Simulation summary

Q: What does PBE0 give for Ag7Au8F32Li (No. 97)?
A: The density is 6.61 g cm⁻³ and the decomposition energy (negative if stable) is 12 meV/atom.